Calculations on the neutral Zr vacancy (V_Zr) in ZrPtS3Te (P3m1) (24-atom host supercell) with r2SCAN+rVV10 yield a calculated maximum bandgap in the neighbourhood of the Fermi energy of 0.584 eV and a calculated HOMO-LUMO energy gap ΔE_HL of 0.000 eV.
Calculations on YbCu4Al8 (Immm) with HSEsol yield a density of states N(E) averaged over approximately E_F ± 0.4 eV of 0.195 states/eV per atom.
With BLYP+D3(BJ), we obtain for the (11-20) surface of RbLi2BiCl6 (R-3) (6.6 Å film) (remark: doubtful: it includes the strain energy of another functional's geometry) a surface formation energy of 0.36 J/m².
Calculations on CsRu2AsP (Cmcm) with LAK (remark: doubtful: it includes the strain energy of another functional's geometry) yield a formation energy from the elements of -0.68 eV atom⁻¹.